Computed values

Crystal & Symmetry & System & Theory & Remark & Calculated Eg [eV] & experimental value \\
\hline
hexagonal MgCuAs & P63mc & (11-20) slab, d_slab = 8.2 Å & HSE06 & - & 0.30 & - \\
triclinic CuTa2O6 & P-1 & (001) slab, d_slab = 5.9 Å & r2SCAN+SOC & not the ground state & 1.87 & bulk CuTa2O6 (phase not stated): band gap = 2.4 eV \\
monoclinic SnGeS2Se2 & Cm & atomically thin sheet, 2-layer-thick film & HSE06+D3 & - & 1.02 & - \\
CdZnS2 & Pna21 & (010) surface, 11.9 Å film & HSE06 & - & 3.06 & - \\